DFT results

PBE gives Mg2ZnO3 [I4/mmm] a m_h* (harmonic average over directions) of 0.833 m_0.
LDA gives Cd3STe2 [I-4m2] a m_h* (harmonic average over directions) of 0.114 m_0.
PBEsol gives InGa3P4 [P-4m2] a m_h* (harmonic average over directions) of 0.191 m_0.
PBE predicts that B1 PbSe has a m_h* (harmonic average over directions) of 0.123 m_0. In experiments on it, the hole mass is 0.34 m_e (weighted average).
PBEsol gives NaCaAs [P4/nmm] a m_h* (harmonic average over directions) of 2.365 m_0.
WC gives GeSi3 [P3m1] a m_h* (harmonic average over directions) of 0.200 m_0.
r2SCAN gives Mg3ZnO4 [Pm-3m] (under biaxial strain of -2% in the (001) plane) (remark: doubtful) a m_h* (harmonic average over directions) of 0.874 m_0.
PBEsol gives w-BN [P63mc] (at a pressure of 2.5 GPa) a m_h* (harmonic average over directions) of 0.694 m_0, a G_H of 393.3 GPa, a Young's modulus (Voigt–Reuss–Hill average) of 885.7 GPa, an elastic constant C11 of 964.9 GPa and an elastic constant C12 of 146.3 GPa. In experiments on BN (cubic, F-43m) at ambient pressure, the shear modulus is 405 GPa (polycrystal, 298 K). In experiments on BN (α, P63/mmc) at ambient pressure, the Young's modulus is 84.83 GPa (ceramic, 298 K, hot-pressed, parallel to pressing direction).
GFN1-xTB (tight binding) predicts that 3C-SiC (under biaxial strain of +1% in the (001) plane, other dimensions fixed) has a m_h* (harmonic average over directions) of 0.722 m_0, an E_strained − E_unstrained of 3.261 meV/atom and an average in-plane stress (σ_xx + σ_yy)/2 (tensile > 0) of 4.533 GPa. When unstrained SiC (3C, F-43m) is measured, the hole mass is 0.45 m_e.
PBE gives HfSiC2 [P3m1] (under biaxial strain of +1.6% in the (0001) plane) (remark: doubtful) a m_h* (harmonic average over directions) of 3.244 m_0.
PBEsol predicts that BeZnS2 [P-4m2] (+1% uniaxial strain along [100], other dimensions held) has a m_h* (harmonic average over directions) of 0.433 m_0, an E_strained − E_unstrained of 0.528 meV/atom and a uniaxial stress (tension positive) of 1.526 GPa.
PBE predicts that elpasolite Cs2NaYBr6 (remark: doubtful) has a m_h* (harmonic average over directions) of 1.398 m_0.
PBE+D3 gives GeC [R-3m] a m_h* (harmonic average over directions) of 0.313 m_0.
PBEsol predicts that KYS2 [R-3m] has a m_h* (harmonic average over directions) of 0.537 m_0, a G_H of 30.25 GPa, a Young's modulus (Voigt–Reuss–Hill average) of 74.81 GPa, an elastic constant C11 of 97.18 GPa and an elastic constant C12 of 26.07 GPa.
PBEsol gives stishovite (SiO2) [P42/mnm] (-3.6% uniaxial strain along [110]) a m_h* (harmonic average over directions) of 1.153 m_0, an E_strained − E_unstrained of 20.78 meV/atom and a uniaxial stress (tension positive) of -24.00 GPa.
r2SCAN predicts that cubic BAs [F-43m] has a m_h* (harmonic average over directions) of 0.217 m_0.
PBE predicts that ZnTe (ε_[111] = +1%, uniaxial) has a m_h* (harmonic average over directions) of 0.194 m_0. Measurements on unstrained ZnTe (zincblende, F-43m) find a hole mass of 0.65 m_e.
r2SCAN predicts that Li8I7Cl [Fm-3m] has a m_h* (harmonic average over directions) of 0.707 m_0.
PBEsol predicts that GaAlBP3 [P3m1] has a m_h* (harmonic average over directions) of 0.274 m_0.
PBE predicts that BAlN2 [R3m] (remark: doubtful) has a m_h* (harmonic average over directions) of 0.701 m_0.
PBEsol predicts that magnesite (MgCO3) [R-3c] has a m_h* (harmonic average over directions) of 3.157 m_0.
vdW-DF-cx predicts that antifluorite Li2Se (at a pressure of 6 GPa) has a m_h* (harmonic average over directions) of 0.550 m_0.
PBE gives HfNiGe [F-43m] a m_h* (harmonic average over directions) of 0.519 m_0.
AM05 predicts that CaCP2 [R-3m] has a m_h* (harmonic average over directions) of 0.225 m_0.